Computed values

[PET-OMat-S (machine-learned potential)] Mg3RhPt2In3 (space group P-62m): modulus of rigidity (Hill average) = 31.08 GPa, Hill-averaged Young's modulus = 83.32 GPa, C11 = 150.6 GPa, C12 = 90.10 GPa, C13 = 73.95 GPa, C33 = 79.36 GPa
[PET-OMat-S (machine-learned potential)] monoclinic Hf₃Zr₃Al₂C₂ (space group Cm, #8): modulus of rigidity (Hill average) = 81.62 GPa, Hill-averaged Young's modulus = 202.9 GPa, Γ-point frequency of the computational cell's topmost phonon branch = 559.7 1/cm, ΔH_mix relative to Zr₃AlC (Cmcm) and Hf₃AlC (Cmcm) = 0.030 meV/atom, Poisson's ratio (Voigt–Reuss–Hill average) = 0.243, polycrystalline longitudinal elastic wave velocity v_l = 5.376 km s⁻¹
[MACE-MPA-0 (machine-learned potential)] Pd3PtO2Cl4 (space group C2/m): modulus of rigidity (Hill average) = 10.42 GPa, Hill-averaged Young's modulus = 27.63 GPa, Γ-point frequency of the computational cell's topmost phonon branch = 371.5 1/cm, ΔH_mix relative to Pd₂OCl₂ (I41/amd) and Pt₂OCl₂ (I41/amd) = -0.916 meV/atom, Poisson's ratio (Voigt–Reuss–Hill average) = 0.326, polycrystalline longitudinal elastic wave velocity v_l = 2.792 km s⁻¹
[PET-MAD-S 1.6 (machine-learned potential)] tetragonal HfTa₂Si₂ (space group P4/mbm, #127): modulus of rigidity (Hill average) = 113.9 GPa, Hill-averaged Young's modulus = 277.8 GPa, C11 = 331.4 GPa, C12 = 82.52 GPa, C13 = 86.87 GPa, C33 = 310.9 GPa
[PET-OMat-S (machine-learned potential)] orthorhombic MnAg₆Pt₂ (space group Immm, #71): modulus of rigidity (Hill average) = 36.34 GPa, Hill-averaged Young's modulus = 98.66 GPa, Γ-point frequency of the computational cell's topmost phonon branch = 170.5 1/cm, ΔH_mix relative to MnPt₈ (I4/mmm) and MnAg₈ (I4/mmm) = 5.335 meV/atom, Poisson's ratio (Voigt–Reuss–Hill average) = 0.357, polycrystalline longitudinal elastic wave velocity v_l = 3.701 km s⁻¹
[HSE06] tetragonal K₂Mg₂AsBi (space group P4mm, #99): modulus of rigidity (Hill average) = 16.71 GPa, Hill-averaged Young's modulus = 40.87 GPa, C11 = 59.78 GPa, C12 = 7.71 GPa, C13 = 13.33 GPa, C33 = 36.39 GPa
[MACE-MPA-0 (machine-learned potential)] tetragonal Ca₃Ni₄Si₄N₃ (space group I4/mmm, #139): modulus of rigidity (Hill average) = 44.10 GPa, Hill-averaged Young's modulus = 113.9 GPa, C11 = 111.5 GPa, C12 = 55.81 GPa, C13 = 83.59 GPa, C33 = 214.5 GPa
[PET-MAD-S 1.6 (machine-learned potential)] Zn2SnSe4 (space group P-42m): modulus of rigidity (Hill average) = 24.58 GPa, Hill-averaged Young's modulus = 61.69 GPa, C11 = 61.31 GPa, C12 = 27.48 GPa, C13 = 34.27 GPa, C33 = 63.96 GPa
[PBEsol] monoclinic LuSc₃C₃ (space group Cc, #9): modulus of rigidity (Hill average) = 66.01 GPa, Hill-averaged Young's modulus = 166.8 GPa, Γ-point frequency of the computational cell's topmost phonon branch = 583.7 1/cm, ΔH_mix relative to Sc₄C₃ (I4̄3d) and Lu₄C₃ (I4̄3d) = 9.807 meV/atom, Poisson's ratio (Voigt–Reuss–Hill average) = 0.263, polycrystalline longitudinal elastic wave velocity v_l = 5.819 km s⁻¹
[MACE-MPA-0 (machine-learned potential)] triclinic KRb₂SnPbCl₈ (space group P1̄, #2): modulus of rigidity (Hill average) = 4.80 GPa, Hill-averaged Young's modulus = 11.72 GPa, Γ-point frequency of the computational cell's topmost phonon branch = 203.5 1/cm, Poisson's ratio (Voigt–Reuss–Hill average) = 0.221, polycrystalline longitudinal elastic wave velocity v_l = 2.389 km s⁻¹, transverse sound velocity v_t of the polycrystalline aggregate = 1.430 km s⁻¹
[PET-MAD-S 1.6 (machine-learned potential)] orthorhombic TiIr₂Al₈ (space group Immm, #71): modulus of rigidity (Hill average) = 76.38 GPa, Hill-averaged Young's modulus = 189.2 GPa, Poisson's ratio (Voigt–Reuss–Hill average) = 0.238
[PET-MAD-S 1.6 (machine-learned potential)] triclinic ordered In₀.₅Al₀.₅Se (space group P1̄, #2): modulus of rigidity (Hill average) = 10.03 GPa, Hill-averaged Young's modulus = 25.37 GPa, Poisson's ratio (Voigt–Reuss–Hill average) = 0.264, polycrystalline longitudinal elastic wave velocity v_l = 2.654 km s⁻¹, transverse sound velocity v_t of the polycrystalline aggregate = 1.502 km s⁻¹, Θ_D (elastic) = 163.8 K